Calculated properties

a bilayer of ZrSSe (S-Zr-Se from the bottom) on ZrSSe (Se-Zr-S from the bottom) midway between AcB CbA and AcB AcB stacking, sites lettered from the bottom, anions in capitals by LDA (remark: not checked against measurements) → stacking energy relative to AcB CbA -7.47 meV per unit cell, distance from the top atomic plane of the lower layer to the bottom atomic plane of the upper layer 2.947 Å